First-principles data

We ran optB88-vdW//rev-vdW-DF2 on the elementary step cyclo[C(CO)CHCHCHCH]* + O* -> cyclo[C(CO)CCHCHCH]* + OH* on the Pt(111) surface (remark: the same calculation in rev-vdW-DF2 missed its lab check) and found that its activation energy relative to the separately adsorbed reactants is 1.51 eV.

We ran RPBE//rev-vdW-DF2 on the reaction Al(N(CH3)2)* + H* → Al* + HN(CH3)2* on Al-terminated D023-ZrAl3(110) (remark: the saddle is only one stage's, and another may be higher; DFT didn't follow the whole path) and found that its activation energy relative to the separately adsorbed reactants is 1.44 eV.

When the reaction Ir(EtCp)(chd)* + H* → Ir(chd)* + EtCpH* on Ir(211) precovered with 5.5 H per nm² (1.82 nm² cell, EtCpH: 1-ethylcyclopentadiene, chd: 1,3-cyclohexadiene) is calculated with RPBE//rev-vdW-DF2 (remark: an adsorbate's ring lies on the surface, and has nearly left its metal), the activation energy relative to the separately adsorbed reactants is 1.02 eV.

When the reaction HfCpCl3* + H* → HfCpCl2* + HCl* on Hf/N-terminated HfN(100) is calculated with RPBE//rev-vdW-DF2 (remark: freeing the products takes more than this barrier; only an estimate, as no saddle converged; a reactant or product has no intact minimum), the activation energy relative to the separately adsorbed reactants is 2.83 eV.

We ran r²SCAN+rVV10//rev-vdW-DF2 on Ti(CH3)2* + H* → Ti(CH3)* + CH4* on Si/Ti-terminated C54-type TiSi2(131) (a < b < c setting) (remark: the same calculation in rev-vdW-DF2 missed its lab check; the saddle is only one stage's, and another may be higher; DFT didn't follow the whole path) and found that its activation energy relative to the separately adsorbed reactants is 1.47 eV.

We ran optB88-vdW//rev-vdW-DF2 on the reaction Rh(acac)(cod)* + O* → Rh(cyclo[CH2CH2CHCHCH2CHCHCH])(acac)* + OH* on Rh(100) (acac: acetylacetonate, cod: 1,5-cyclooctadiene) (remark: the same calculation in rev-vdW-DF2 missed its lab check) and found that its activation energy relative to the separately adsorbed reactants is 1.21 eV.

We ran r²SCAN+rVV10//rev-vdW-DF2 on the reaction Mo((CH3)3CN)2(N(CH3)2)2* + H* → Mo((CH3)3CN)2(N(CH3)2)* + HN(CH3)2* on Mo(321) precovered with 7.8 H per nm² (1.67 nm² surface supercell) (remark: the same calculation in rev-vdW-DF2 missed its lab check on clean surfaces' barriers; the barrier may be too low, as DFT didn't follow the whole path; DFT didn't follow the whole path) and found that its activation energy relative to the separately adsorbed reactants is 1.55 eV.

We ran RPBE//rev-vdW-DF2 on the reaction MoBr4* + H* → MoBr3* + HBr* on Si-terminated tetragonal MoSi2(112) precovered with 7.3 H per nm² (1.24 nm² surface supercell) (remark: the surface itself rearranges; the layer rearranges into a higher form than its reference, and a lower one may exist; only an estimate, as no saddle converged) and found that its activation energy relative to the separately adsorbed reactants is 1.75 eV.

We ran r²SCAN+rVV10//rev-vdW-DF2 on the conversion of adsorbed AlH(CH3)2Cl and adsorbed RuCl3 into adsorbed Ru(CH3)Cl3 and adsorbed AlH(CH3)Cl on Al/Ru-terminated RuAl(110) (remark: the same calculation in rev-vdW-DF2 missed its lab check; only an estimate, as no saddle converged; the slab's lower magnetic state isn't used) and found that its activation energy relative to the separately adsorbed reactants is 0.27 eV.

When CH3OH* + O* → CH3O* + OH* over Ru(0001) at an O precoverage of 9.8 per nm² (1.02 nm² surface supercell) is calculated with RPBE//rev-vdW-DF2, the activation energy relative to the separately adsorbed reactants is 0.50 eV, the reverse barrier height, Eb,rev, from products at infinite separation on the surface is 0.14 eV and the transition-state energy relative to that on the clean surface, both referenced to the gas phase is 0.66 eV.

When the Langmuir–Hinshelwood reaction between MoF5* and H* giving MoF4* and HF* on Mo/N-terminated beta-Mo2N(001) is calculated with optB88-vdW//rev-vdW-DF2 (remark: the same calculation in rev-vdW-DF2 missed its lab check; the path's real top is probably higher; only an estimate, as no saddle converged), the activation energy relative to the separately adsorbed reactants is 1.62 eV.

When the reaction Sc(MeCp)3* + H* → Sc(MeCp)2* + MeCpH* on Al/Sc-terminated Al3Sc(111) precovered with 6.9 H per nm² (2.03 nm² cell, MeCpH: 1-methylcyclopentadiene) is calculated with RPBE//rev-vdW-DF2 (remark: the surface itself rearranges; the layer rearranges into a higher form than its reference, and a lower one may exist; the search may have missed a lower arrangement of the layer; the path may rise further; the barrier may be too low, as DFT didn't follow the whole path; only an estimate, as no saddle converged), the activation energy relative to the separately adsorbed reactants is 1.57 eV.

When the reaction RuF5* + Si* → RuF4* + SiF* on Ru/Si-terminated CsCl-type RuSi(110) precovered with 14.4 Si per nm² (0.97 nm² surface supercell) is calculated with rev-vdW-DF2 (remark: this method missed its lab check on clean surfaces' barriers; an adsorbed state may be short-lived; it may split as it lands; the surface itself rearranges; the barrier may be far too high, as the path may not begin at the reactant's lowest pose; the path may rise further; only an estimate, as no saddle converged), the activation energy relative to the separately adsorbed reactants is 1.40 eV.

We ran RPBE//rev-vdW-DF2 on the reaction Ta(CH3O)N* + H* → TaN* + CH3OH* on N-terminated ε-TaN(10-11) (remark: a much lower path may exist) and found that its activation energy relative to the separately adsorbed reactants is 3.15 eV.

We ran RPBE//rev-vdW-DF2 on the elementary step Al(N(CH3)2)2* + NiCl2* → Al(N(CH3)2)2Cl* + NiCl* over Ni2Al3(10-11) with Al termination and found that its activation energy relative to the separately adsorbed reactants is 0.73 eV.

When the Al(CH3)2Cl* + NiCl2* → Al(CH3)2Cl2* + NiCl* step on the (100) surface of NiAl with Al termination is calculated with rev-vdW-DF2 (remark: this method missed its lab check; only an estimate, as no saddle converged; further bonds break past the saddle; the top lies below the separated reactants or products), the activation energy relative to the separately adsorbed reactants is 0.29 eV.

We ran rev-vdW-DF2 on the surface reaction TaBr5* + Si* ⟶ TaBr4* + SiBr* over Si-terminated TaSi2(10-12) with 11.8 nm⁻² of preadsorbed Si (1.53 nm² surface supercell) (remark: this method missed its lab check on clean surfaces' barriers; the surface itself rearranges) and found that its activation energy relative to the separately adsorbed reactants is 0.69 eV.

We ran optB88-vdW//rev-vdW-DF2 on CoH(ad) + H(ad) → Co(ad) + H2(ad) on Co/Si-terminated CoSi2(110) (remark: the same calculation in rev-vdW-DF2 missed its lab check; only an estimate, as no saddle converged) and found that its activation energy relative to the separately adsorbed reactants is 0.38 eV.

We ran optB88-vdW//rev-vdW-DF2 on the reaction Al(CH3CH(CH2)CH3)2* + CuCl* → Al(CH3CH(CH2)CH3)2Cl* + Cu* on Al/Cu-terminated θ-CuAl2(101) (remark: the same calculation in rev-vdW-DF2 missed its lab check; the saddle is only one stage's, and another may be higher; DFT didn't follow the whole path) and found that its activation energy relative to the separately adsorbed reactants is 0.00 eV.

When the reaction iPr-amd* + H2O2* → HiPr-amd* + OOH* on Co(0001) (HiPr-amd: N,N'-diisopropylacetamidine, iPr-amd: N,N'-diisopropylacetamidinate) is calculated with RPBE//rev-vdW-DF2 (remark: the path may rise further; only an estimate, as no saddle converged; a reactant or product has no intact minimum; further bonds break past the saddle), the activation energy relative to the separately adsorbed reactants is 0.80 eV.

We ran r²SCAN+rVV10//rev-vdW-DF2 on the reaction SiCl* + H* → HCl* + Si* on Ni/Si-terminated NiSi(010) (axes b < a < c) (remark: the same calculation in rev-vdW-DF2 missed its lab check; only an estimate, as no saddle converged; the top lies below the separated reactants or products) and found that its activation energy relative to the separately adsorbed reactants is 1.58 eV.

We ran rev-vdW-DF2 on the reaction Zr(N(CH3)2)3(Cp)* + H* → Zr(N(CH3)2)3* + CpH* on Si-terminated ZrSi2(021) (axes c < a < b) (remark: this method missed its lab check; a much lower path may exist; only an estimate, as no saddle converged) and found that its activation energy relative to the separately adsorbed reactants is 1.91 eV.

When the surface reaction TaF5* + Al* ⟶ TaF4* + AlF* over Al-terminated Al3Ta(110) with 17.2 nm⁻² of preadsorbed Al (1.4 nm² surface supercell) is calculated with r²SCAN+rVV10//rev-vdW-DF2 (remark: the same calculation in rev-vdW-DF2 missed its lab check on clean surfaces' barriers; the barrier may be too low, as DFT didn't follow the whole path; a lower minimum lies just before the saddle; DFT didn't follow the whole path), the activation energy relative to the separately adsorbed reactants is 0.41 eV.

When the reaction Ni(tmeda)Cl2* + Al(CH3)3* → Ni(tmeda)Cl* + Al(CH3)3Cl* on Ni(111) (tmeda: tetramethylethylenediamine) is calculated with rev-vdW-DF2 (remark: this method missed its lab check; the path may rise further; only an estimate, as no saddle converged; the top lies below the separated reactants or products), the activation energy relative to the separately adsorbed reactants is -0.24 eV.